DFT results

Within HSE06 hybrid DFT, triclinic NaGe2H3O5 in P1 is found to have a lowest zone-center optical phonon frequency (negative if imaginary) of 41.38 cm^-1.